compound  symmetry  system  theory  remark  result
Sb2O3  P21/m  at 2 GPa  rev-vdW-DF2  doubtful  orientationally averaged effective hole mass (harmonic average) 1.195 m₀
monoclinic Sc5GaN6  C2/m, no. 12  under biaxial strain of +1% in the (001) plane  SCAN  -  orientationally averaged effective hole mass (harmonic average) 0.431 m₀
tetragonal CHN  I4mm, no. 107  external pressure of 2 GPa  PBEsol+D3  doubtful  orientationally averaged effective hole mass (harmonic average) 2.424 m₀
elpasolite Cs2NaYbF6  -  -  mBEEF  doubtful  orientationally averaged effective hole mass (harmonic average) 8.376 m₀
monoclinic Ag2AlGaGeO6  C2, no. 5  -  GGA-PBEsol  -  orientationally averaged effective hole mass (harmonic average) 1.958 m₀; median optical transition energy E_med 7.322 eV
K2CuC2O6  Fdd2  at 3 GPa  HISS  doubtful: the result may have an error that comes from the set-up or the analysis  orientationally averaged effective hole mass (harmonic average) 3.869 m₀
rhombohedral TiSnPtS6  R3, no. 146  -  LDA  doubtful: the gap is so narrow that the bands may be inverted  orientationally averaged effective hole mass (harmonic average) 0.872 m₀
tetragonal SiS2  -  external pressure of 1.5 GPa  rSCAN  -  orientationally averaged effective hole mass (harmonic average) 1.035 m₀
tetragonal ordered In0.8Al0.2P0.8As0.2  I-4m2, no. 119  -  r²SCAN  -  orientationally averaged effective hole mass (harmonic average) 0.200 m₀
trigonal CsRbPtC2  P3m1, no. 156  -  HISS+SOC  doubtful  orientationally averaged effective hole mass (harmonic average) 0.460 m₀
monoclinic Ta2NbSbO10  Pm, no. 6  -  rev-vdW-DF2  doubtful  orientationally averaged effective hole mass (harmonic average) 4.253 m₀
monoclinic AlSbSe  P21/m, no. 11  lattice parameters set to AlAsSe values  LDA  doubtful: the gap is so narrow that the bands may be inverted  orientationally averaged effective hole mass (harmonic average) 0.594 m₀